DFT results

Hf2TiCN2 in P-3m1, neutral N vacancy defect, 24-atom cell; GGA-PBE; average outward displacement of the defect's nearest neighbors 0.073 angstrom; max. displacement of host atoms 0.109 angstrom
K2NiF4-type Sr2MnO4, (001) surface, 18.8 Å film; r²SCAN (remark: not the ground state); largest atomic spin magnetic moment 2.763 μB
rock-salt TaC in Fm-3m, (001) surface, 6.7 Å film; MS2; electronic DOS in a window of about ±0.2 eV centered on the Fermi energy 0.302 states/eV per atom
orthorhombic MgSiO3 perovskite, (001) surface, 9.5 Å film; r²SCAN; E_vac − E_CBM 2.71 eV
Mg2TiGeO6 in R3, Cu substitutional on Mg (site 1 of 2), 1 in 8; GGA-PBEsol; a 5.017 angstrom; c-axis lattice parameter 13.77 angstrom; average nearest-neighbor distance at the 6-coordinate dopant site 2.100 angstrom; lattice volume change on a per-atom basis -0.107 %
ordered Hf0.5Ti0.5O2 in P2/c; PBEsol+U; theoretical Eg 3.06 eV [expt.: Hf0.5Ti0.5O2 (orthorhombic, Pbcn): optical gap 3.42 eV (film, annealed, indirect allowed transition, XPS Hf:Ti 0.38:0.62, optical absorption)]
Li2Si in R-3m, neutral Li vacancy (11-fold site), 24-atom cell; r²SCAN+D3(BJ); electronic DOS in a window of about ±0.4 eV centered on the Fermi energy 0.172 states/eV per atom
AlTaO4 (aluminum tantalum oxide) in C2/m, (001) surface, 18.4 Å film; HSE03; theoretical Eg 5.19 eV
LiVF3 (lithium vanadium fluoride) in R3c; PBEsol+U (remark: doubtful: the cells may be in different spin or electronic states, so their differences needn't come from the stated change); theoretical Eg 2.64 eV
MgCd2S3 (magnesium cadmium sulfide) in Pmn21; r²SCAN; theoretical Eg 2.02 eV
Ag2InN2I in I-4m2; GGA-PBEsol; E_f 0.49 eV/atom
Au-Ni-Sn compound Au2Ni3Sn2 in C2/m; AM05 (remark: doubtful: it includes the strain energy of another functional's geometry); E_f 0.06 eV/atom